Q: What does r²SCAN give for an isolated 0.87 nm thick (111) slab of titanium disilicide in Fddd (cell setting a shortest and c longest, 14 layers thick, Si termination top and bottom with the cut 0.28 Å above the next Si layer, ordered adsorbed O at 4.4 nm⁻² on the top side only) (remark: partly reconstructed from the ideal cut)?
A: The vertical distance of oxygen above the slab's uppermost atom is 1.06 angstrom and the minimum distance between adsorbed O and its nearest Si neighbor is 1.68 angstrom.

Q: What does r²SCAN give for a free-standing 1.09 nm thick (112) film of NbP in I41md (10 atomic layers, unlike faces with the top one Nb-terminated, with 3.4 O atoms/nm² adsorbed in an ordered layer on the top face)?
A: The vertical distance of oxygen above the slab's uppermost atom is 1.24 angstrom and the minimum distance between adsorbed O and its nearest Nb neighbor is 1.95 angstrom.